Calculated properties

Si: silicon with 1 Cu and 1 Li added, in charge state +1, structure 27a5d6 / PBEsol / energy relative to the initial configuration -2.38 eV
HfO2: monoclinic HfO2 with 1 C and 2 F added, structure e1b417 / PBEsol / energy relative to the initial configuration -2.65 eV
Cu: the Cu(111) surface with 2 Cu and 1 Si added, structure 539894 / PBEsol / energy relative to the initial configuration 0.07 eV
Ru: the Ru(0001) surface with 4 Cl added, structure c6bb0e / r2SCAN / energy relative to the initial configuration -2.95 eV
SiC: 4H-SiC with 4 C added and 1 Si removed, in charge state −2, structure fe3915 / PBEsol / energy relative to the initial configuration 0.53 eV
AlN: AlN with 1 C, 2 Sc and 1 H added, and 2 Al and 1 N removed, in charge state +1, structure 1289a7 / r2SCAN / energy relative to the initial configuration -1.15 eV
model 059825 of an alpha-quartz SiO2 cell with 2 nitrogen and 1 oxygen atoms inserted / PBEsol / energy relative to the initial configuration -1.36 eV
Al2O3: the α-Al2O3(0001) surface with 2 Cl and 2 H added, structure 9a2cb5 / PBEsol / energy relative to the initial configuration -1.42 eV
GaN: GaN with 2 Ga and 1 Mg added, in charge state +2, structure 562784 / PBEsol / energy relative to the initial configuration 1.02 eV
C: diamond with 1 C and 3 H added, in charge state +1, structure c35d9f / PBEsol / energy relative to the initial configuration -2.34 eV
MgO: MgO with 2 B and 1 H added, and 3 Mg removed, in charge state −2, structure 6b61ee / PBEsol / energy relative to the initial configuration 1.43 eV
WSe2: monolayer WSe2 with 1 Au, 1 F and 2 W added, and 3 Se removed, structure c1a727 / r2SCAN / energy relative to the initial configuration -0.63 eV